The (11-20) surface of Li2Pt (P6/mmm) (6.3 Å film) was studied in PBE, where its work function equals 3.75 eV.
a CdFPZn(11-20) slab (P-6m2) (6.1 Å thick) was studied in LDA, where its electron affinity (EA) equals 4.71 eV.